First-principles data

Bi at the Se position in rock-salt PbSe was studied in r²SCAN+rVV10, where its Q_Bader(Bi), q = -1 equals -0.68 e.